(221)-oriented TaWPt2 surface (P4/mmm, No. 123) | DFT (r2SCAN) | work function: 4.87 eV
WSi2 (tungsten disilicide) (Fddd, No. 70), (001)-oriented surface | DFT (r2SCAN) | work function: 4.15 eV [observed: WSi2 (I4/mmm): work function 4.62 eV]